Calculated properties

1. monoclinic hafnium oxide [P2₁/c, No. 14], defect pair of a substitutional titanium impurity at the hafnium site and nitrogen in an interstitial position, charge 0, spin 1/2, about C1 symmetry, nucleus: O with 1 Ti at 1.94 Å and 2 Hf at 2.05 to 2.11 Å, 2.94 Å from the atom with the most spin: PBEsol on HSE06 geometries (remark: this charge is never the stable one; the sign means little, as η is near 1) ¹⁷O C_Q -1.55 MHz